compound; case; functional; remark; result
CC(O)CHC(C)O(ads) → CC(O)CHCO(ads) + C(ads) on Mo(111); -; rev-vdW-DF2; not checked against measurements; reaction energy (each species adsorbed separately) -0.14 eV
aniline adsorbed on bare Cu2O(111); coverage 0.81 per nm², intact; r2SCAN+rVV10; -; "net Bader charge on the adsorbate 0.13 e; vacuum level shift on adsorption -0.83 eV"